Simulation summary

Sr₃Ni₄Cu₄ (space group I4̄2m), Au_Cu defect, substitution level 1/12 by HISS → density of electronic states g(E) within roughly 0.4 eV on either side of the Fermi level 0.202 states/eV per atom
Sn2Si5C (space group Pm) by N12 → V/N 19.8 Å³/atom
Ba2HgAsBi (space group Cmc21), (100) surface, 4.8 Å film by HSE12 → ionization potential (IP) 2.82 eV
SbVO₄ (space group I4₁/a) by TM → V/N 11.9 Å³/atom